At the harmonic transition-state theory on optB88-vdW//rev-vdW-DF2 level, the reaction Si2H6* + I* → SiH3SiH2* + HI* on Si-terminated hexagonal MoSi2(10-11) (remark: the same calculation in rev-vdW-DF2 missed its lab check on barriers; a bond is so stretched that an adsorbate may be little more than its pieces; the surface itself rearranges) shows a lg(k_rev/s⁻¹) at 300 °C, site-normalised, unit coverages of 6.1.

According to harmonic transition-state theory on rev-vdW-DF2, the reaction Mo((CH3)3CN)(N(CH3)2)* → Mo((CH3)3CN)* + N(CH3)2* on Mo(110) (remark: this method missed its lab check on barriers; a bond is so stretched that an adsorbate may be little more than its pieces; a ligand is bound by another atom than usual) has a lg(k_rev/s⁻¹) at 300 °C, site-normalised, unit coverages of 6.0.

At the harmonic transition-state theory on rev-vdW-DF2 level, the reaction H2* → 2 H* on Ru(0001) precovered with 1.9 dmbd per nm² (1.59 nm² cell, dmbd: 2,3-dimethylbutadiene) (remark: this method missed its lab check on clean surfaces' barriers) shows a lg(k_rev/s⁻¹) at 300 °C, site-normalised, unit coverages of 6.7 and a log₁₀ of the reaction probability per gas-surface collision at 300 °C, without blocking by the layer of 0.0.

According to harmonic transition-state theory on RPBE//rev-vdW-DF2, the reaction Si2* → 2 Si* on Si-terminated C54-TiSi2(111) (remark: the surface itself rearranges; the saddle has no imaginary mode on a rigid slab) has a lg(k_rev/s⁻¹) at 300 °C, site-normalised, unit coverages of 11.5.

According to harmonic transition-state theory on rev-vdW-DF2, H scission step BHOC(CF3)(CHC(CF3)(O))* → BOC(CF3)(CHC(CF3)(O))* + H* on the (111) facet of Rh (remark: this method missed its lab check on barriers) has a lg(k_rev/s⁻¹) at 300 °C, site-normalised, unit coverages of 12.1.

According to harmonic transition-state theory on r2SCAN+rVV10//rev-vdW-DF2, the reaction Al(CH3O)I* → Al(CH3O)* + I* on Al-terminated Al3Ta(110) (remark: the same calculation in rev-vdW-DF2 missed its lab check on barriers; the surface itself rearranges; a lower minimum than the products' lies just after the saddle) has a lg(k_rev/s⁻¹) at 300 °C, site-normalised, unit coverages of 10.1.

According to harmonic transition-state theory on r2SCAN+rVV10//rev-vdW-DF2, the reaction AlH(Me-amd)* → Al(Me-amd)* + H* on Ir(111) (Me-amd: N,N'-dimethylacetamidinate) (remark: the same calculation in rev-vdW-DF2 missed its lab check on barriers) has a lg(k_rev/s⁻¹) at 300 °C, site-normalised, unit coverages of 12.7.

At the harmonic transition-state theory on optB88-vdW//rev-vdW-DF2 level, the reaction of adsorbed Mo(NH)(OH) with adsorbed H to produce adsorbed Mo(NH) and H2O on the Mo/N-terminated (001) surface of β-Mo2N (remark: the same calculation in rev-vdW-DF2 missed its lab check on barriers; the program warned about an electronic state; probably too high; only an estimate, as no saddle converged) shows a lg(k_rev/s⁻¹) at 300 °C, site-normalised, unit coverages of 8.1.

At the harmonic transition-state theory on rev-vdW-DF2 level, the AlH(CH3)2Cl* + TiCl3* ⟶ Ti(CH3)Cl3* + AlH(CH3)Cl* step at the Al-terminated γ-TiAl (110) slab (remark: this method missed its lab check on barriers) shows a lg(k_rev/s⁻¹) at 300 °C, site-normalised, unit coverages of 3.8.

According to harmonic transition-state theory on optB88-vdW//rev-vdW-DF2, SiIOH* → SiOH* + I* on the Si-terminated tetragonal WSi2(112) surface (remark: the same calculation in rev-vdW-DF2 missed its lab check on barriers; a lower minimum than the products' lies just after the saddle) has a lg(k_rev/s⁻¹) at 300 °C, site-normalised, unit coverages of 10.1.

According to harmonic transition-state theory on r2SCAN+rVV10//rev-vdW-DF2, the reaction C2* → 2 C* on Al/Co-terminated CoAl(110) (remark: the same calculation in rev-vdW-DF2 missed its lab check on barriers; the saddle has no imaginary mode on a rigid slab; the surface itself rearranges; the slab's lower magnetic state isn't used) has a lg(k_rev/s⁻¹) at 300 °C, site-normalised, unit coverages of 0.0.

At the harmonic transition-state theory on RPBE//rev-vdW-DF2 level, the reaction of adsorbed TiF with adsorbed H to give adsorbed Ti and adsorbed HF on the Al-terminated (110) surface of Al3Ti shows a lg(k_rev/s⁻¹) at 300 °C, site-normalised, unit coverages of 11.1.

According to harmonic transition-state theory on rev-vdW-DF2, the step NH2* + O* → NH* + OH* on RuAl(100) with Al termination (remark: this method missed its lab check on barriers) has a lg(k_rev/s⁻¹) at 300 °C, site-normalised, unit coverages of 12.8.